First-principles data

Crystal  Symmetry  Theory  Remark  Relative energy vs. the Cm ordering with 50% heteroatomic pairs [meV/atom]
triclinic Ag2HgGeSeTe3  P1, No. 1  DFT-r2SCAN  doubtful: a label or description may not fit the structure that was computed  0.125